Computed values

As2 Ca1 Ce1 Pd2 in Pmma, -1.6% uniaxial strain parallel to [001] | r²SCAN | density of states within about 0.4 eV of the Fermi level 0.544 states/eV per atom | spin polarisation near the Fermi level 41.62 % | largest spin moment on one atom 0.749 μB